Simulation summary

Formula; Symmetry; System; Method; WF [eV]; measured
(001)-oriented tetragonal tungsten disilicide surface; -; 7.9 Å film; r²SCAN; 4.63; WSi2 (I4/mmm): work function = 4.62 eV
(110)-oriented Cu2 N2 Sr1 surface; P2/m; 7.5 Å film; GGA-PBE; 3.53; -
1T-TiSe2; P-3m1; sheet, 3 layers; PBE+D3(BJ); 5.36; -
(001)-oriented NaCl-type yttrium antimonide surface; -; 12.2 Å film; GGA-PBE; 4.25; -
Se4 Ti1 Zr1; -; antimony substitutional on selenium (next to 2 Ti and 1 Zr) in a sheet, 1 in 24; r²SCAN; 5.69; -
(11-20)-oriented Ca1 In2 surface; P63/mmc; 7.3 Å film; r²SCAN; 3.85; -
(110)-oriented C1 Nb2 Si1 surface; P4/mmm; 7.3 Å film; GGA-PBE; 4.33; -
Ti2CTe2; I4/mmm; sheet, 2 layers; LDA; 4.77; -